Calculated properties

Task: estimate the scalar-relativistic LDA result for a free pair of neutral aluminum and potassium atoms (energies in the center-of-mass system, classical scattering by the repulsive branch of the lowest state identified) (remark: not checked against measurements).
Answer: momentum transfer cross-section σmt at a collision energy of 100 eV 3.31 Å², momentum transfer cross-section σmt at a collision energy of 300 eV 1.70 Å², momentum transfer cross-section σmt at a collision energy of 1000 eV 0.744 Å² and momentum transfer cross-section σmt at a collision energy of 3000 eV 0.314 Å²

Q: What does scalar-relativistic ωB97M-V give for a free pair of neutral magnesium and silicon atoms (energies in the center-of-mass system, classical scattering by the repulsive branch of the lowest state identified) (remark: not checked against measurements)?
A: The momentum transfer cross-section σmt at a collision energy of 100 eV is 2.55 Å², the momentum transfer cross-section σmt at a collision energy of 300 eV is 1.38 Å², the momentum transfer cross-section σmt at a collision energy of 1000 eV is 0.604 Å² and the momentum transfer cross-section σmt at a collision energy of 3000 eV is 0.238 Å².

Task: estimate the scalar-relativistic ωB97M-V result for a free pair of neutral strontium and bismuth atoms (energies in the center-of-mass system, classical scattering by the repulsive branch of the lowest state identified) (remark: not checked against measurements).
Answer: momentum transfer cross-section σmt at a collision energy of 100 eV 5.98 Å², momentum transfer cross-section σmt at a collision energy of 300 eV 3.71 Å², momentum transfer cross-section σmt at a collision energy of 1000 eV 2.07 Å² and momentum transfer cross-section σmt at a collision energy of 3000 eV 1.13 Å²

Q: What does scalar-relativistic CCSD(T) give for a free pair of neutral helium and lithium atoms (energies in the center-of-mass system, classical scattering by the repulsive branch of the lowest state identified) (remark: not checked against measurements)?
A: The momentum transfer cross-section σmt at a collision energy of 100 eV is 0.466 Å², the momentum transfer cross-section σmt at a collision energy of 300 eV is 0.138 Å² and the momentum transfer cross-section σmt at a collision energy of 1000 eV is 0.0290 Å².

Task: estimate the scalar-relativistic r2SCAN result for a free pair of neutral fluorine and ruthenium atoms (energies in the center-of-mass system, classical scattering by the repulsive branch of the lowest state identified) (remark: not checked against measurements).
Answer: momentum transfer cross-section σmt at a collision energy of 100 eV 2.72 Å², momentum transfer cross-section σmt at a collision energy of 300 eV 1.64 Å², momentum transfer cross-section σmt at a collision energy of 1000 eV 0.860 Å² and momentum transfer cross-section σmt at a collision energy of 3000 eV 0.399 Å²

Q: What does scalar-relativistic PBE0 give for a free pair of neutral fluorine and molybdenum atoms (energies in the center-of-mass system, classical scattering by the repulsive branch of the lowest state identified) (remark: not checked against measurements)?
A: The momentum transfer cross-section σmt at a collision energy of 100 eV is 2.68 Å², the momentum transfer cross-section σmt at a collision energy of 300 eV is 1.63 Å², the momentum transfer cross-section σmt at a collision energy of 1000 eV is 0.850 Å² and the momentum transfer cross-section σmt at a collision energy of 3000 eV is 0.388 Å².

Q: What does scalar-relativistic PBE0 give for a free pair of neutral sulfur and osmium atoms (energies in the center-of-mass system, classical scattering by the repulsive branch of the lowest state identified) (remark: not checked against measurements)?
A: The momentum transfer cross-section σmt at a collision energy of 100 eV is 3.95 Å², the momentum transfer cross-section σmt at a collision energy of 300 eV is 2.52 Å², the momentum transfer cross-section σmt at a collision energy of 1000 eV is 1.36 Å² and the momentum transfer cross-section σmt at a collision energy of 3000 eV is 0.697 Å².

Q: What does scalar-relativistic LDA give for a free pair of neutral indium and tellurium atoms (energies in the center-of-mass system, classical scattering by the repulsive branch of the lowest state identified) (remark: not checked against measurements)?
A: The momentum transfer cross-section σmt at a collision energy of 100 eV is 5.46 Å², the momentum transfer cross-section σmt at a collision energy of 300 eV is 3.60 Å², the momentum transfer cross-section σmt at a collision energy of 1000 eV is 2.06 Å² and the momentum transfer cross-section σmt at a collision energy of 3000 eV is 1.11 Å².

Task: estimate the scalar-relativistic ωB97M-V result for a free pair of neutral fluorine and nickel atoms (energies in the center-of-mass system, classical scattering by the repulsive branch of the lowest state identified) (remark: not checked against measurements).
Answer: momentum transfer cross-section σmt at a collision energy of 100 eV 2.25 Å², momentum transfer cross-section σmt at a collision energy of 300 eV 1.29 Å², momentum transfer cross-section σmt at a collision energy of 1000 eV 0.633 Å² and momentum transfer cross-section σmt at a collision energy of 3000 eV 0.290 Å²

Task: estimate the scalar-relativistic ωB97M-V result for an isolated pair of neutral Sb and Au atoms (lowest electronic state found, classical scattering by the repulsive part of the potential, by centre-of-mass energy) (remark: not checked against measurements).
Answer: momentum transfer cross-section σmt at a collision energy of 100 eV 5.78 Å², momentum transfer cross-section σmt at a collision energy of 300 eV 3.85 Å², momentum transfer cross-section σmt at a collision energy of 1000 eV 2.22 Å² and momentum transfer cross-section σmt at a collision energy of 3000 eV 1.25 Å²

Q: What does scalar-relativistic MP2 give for an isolated pair of neutral Rb and Zr atoms (lowest electronic state found, classical scattering by the repulsive part of the potential, by centre-of-mass energy) (remark: not checked against measurements)?
A: The momentum transfer cross-section σmt at a collision energy of 100 eV is 5.10 Å², the momentum transfer cross-section σmt at a collision energy of 300 eV is 3.10 Å², the momentum transfer cross-section σmt at a collision energy of 1000 eV is 1.61 Å² and the momentum transfer cross-section σmt at a collision energy of 3000 eV is 0.839 Å².

Q: What does scalar-relativistic PBE0 give for an isolated pair of neutral Cr and Br atoms (lowest electronic state found, classical scattering by the repulsive part of the potential, by centre-of-mass energy) (remark: not checked against measurements)?
A: The momentum transfer cross-section σmt at a collision energy of 100 eV is 3.93 Å², the momentum transfer cross-section σmt at a collision energy of 300 eV is 2.40 Å², the momentum transfer cross-section σmt at a collision energy of 1000 eV is 1.24 Å² and the momentum transfer cross-section σmt at a collision energy of 3000 eV is 0.613 Å².

Task: estimate the scalar-relativistic ωB97M-V result for an isolated pair of neutral As and Br atoms (lowest electronic state found, classical scattering by the repulsive part of the potential, by centre-of-mass energy) (remark: not checked against measurements).
Answer: momentum transfer cross-section σmt at a collision energy of 100 eV 4.24 Å², momentum transfer cross-section σmt at a collision energy of 300 eV 2.58 Å², momentum transfer cross-section σmt at a collision energy of 1000 eV 1.41 Å² and momentum transfer cross-section σmt at a collision energy of 3000 eV 0.737 Å²

Task: estimate the scalar-relativistic Hartree-Fock result for an isolated pair of neutral O and La atoms (lowest electronic state found, classical scattering by the repulsive part of the potential, by centre-of-mass energy) (remark: not checked against measurements; the basis may hold a barely bound electron too tightly).
Answer: momentum transfer cross-section σmt at a collision energy of 3000 eV 0.432 Å²

Q: What does scalar-relativistic CCSD(T) give for an isolated pair of neutral Cd and Re atoms (lowest electronic state found, classical scattering by the repulsive part of the potential, by centre-of-mass energy) (remark: not checked against measurements; less sure, as one determinant describes the pair poorly)?
A: The momentum transfer cross-section σmt at a collision energy of 100 eV is 5.47 Å².

Task: estimate the scalar-relativistic CCSD(T) result for a free pair of neutral aluminum and calcium atoms (energies in the center-of-mass system, classical scattering by the repulsive branch of the lowest state identified) (remark: not checked against measurements).
Answer: momentum transfer cross-section σmt at a collision energy of 100 eV 3.37 Å², momentum transfer cross-section σmt at a collision energy of 300 eV 1.75 Å² and momentum transfer cross-section σmt at a collision energy of 1000 eV 0.757 Å²